Formula	System	Method	Remark	Result
Al₂O₃/GaN(0001) interface	Ga atom (bonded to 2 N at 1.92 to 1.95 Å and 2 O at 1.93 to 1.97 Å; 1.8 Å from the defect's centre; 0.9 Å into the GaN from the interface at the Ga face (0001) of GaN) at an N vacancy (charge +3; 1.5 Å into the GaN from the interface at the Ga face (0001) of GaN) in a stack	r2SCAN ΔSCF on HSE06 geometries	atoms' shifts narrowly missed their lab check; one small model of the interface; the glass has partly ordered; includes a wider rearrangement of the stack; atoms move off their sites	core-level Ga 2p binding-energy shift (relative to the mean line inside the GaN without the defect) 1.86 eV
amorphous indium gallium oxide with an atomic In:Ga ratio of 1:5	Ga atom (with a share of the trapped electrons; neighbours O at 1.88 and 1.92 Å; H at 1.84 Å; nearest metal In at 2.62 Å; 1.84 Å from the defect) at an O vacancy holding one H (charge -1; as H on metal; the missing O was bonded to 3 Ga; nearest metals Ga at 1.9 Å, Ga at 2.1 Å, Ga at 2.2 Å, Ga at 3.2 Å and Ga at 3.3 Å)	r2SCAN ΔSCF	not checked against measurements; a learned potential made the glass; metals trap two of the electrons, and in HSE06 such forms are almost never as stable as charge +1; without the cell's charged background, about 0.2 eV higher per unit of positive charge	core-level Ga 2p binding-energy shift (relative to its element's mean in the defect-free film) -0.62 eV